When nitrogen substituting for oxygen near the interface of amorphous HfO2 on amorphous In3GaZn2O8 (site in the amorphous In3GaZn2O8 film, 0.5 Å off interface 1, bonds to 1 gallium, 1 hafnium and 1 zinc) is calculated with HISS (remark: one site in one model; a metastable level in HSE06; the same calculation in HSE06 missed its lab check), the ε(+1/0) − E_VBM, a-In3GaZn2O8 is 1.70 eV. We ran HISS on substitutional N on an O site with added H near the amorphous Al2O3/amorphous In3GaZn2O8 interface (0.1 Å into the a-In3GaZn2O8 from interface 1) (remark: one site in one model; a metastable level in HSE06; the glass itself may hold the carrier; the passivant doesn't stay bonded at the defect; includes a wider rearrangement of the stack; its depth differs with its charge; the same calculation in HSE06 missed its lab check) and found that its ε(+5/+4) − E_VBM, a-In3GaZn2O8 is 2.37 eV.